Computed values

With r2SCAN, we obtain for Tb2Co2Al [No. 71] a bulk elastic modulus of 84 GPa.

Calculations on La2Ti3O9 [No. 12] with r2SCAN yield a bulk elastic modulus of 201 GPa.

With r2SCAN+U, we obtain for Ni6O7 [P-1] a bulk elastic modulus of 177 GPa.

With r2SCAN+rVV10, we obtain for MgRhIn4 [No. 140] a bulk elastic modulus of 75 GPa.